First-principles data

Crystal; Case; Method; Remark; Net spin on the atom (in its Voronoi cell) [electrons]
Si-I; Co_Si defect, charge -2, spin 3/2, about Td symmetry, nucleus: Si with 4 Si at 2.35 to 2.36 Å, 7.71 Å from the atom with the most spin, mean of 12 alike; DD-PBE0 on HSE06 geometries; sensitive to the k-mesh; 0.007